Calculations on Cs4Ca4SbPAs2 in I4mm with HSE06 (remark: doubtful: it includes the strain energy of another functional's geometry) yield an energy of mixing from Cs2Ca2PAs and Cs2Ca2SbAs in the P4mm structure of 1.073 meV/atom.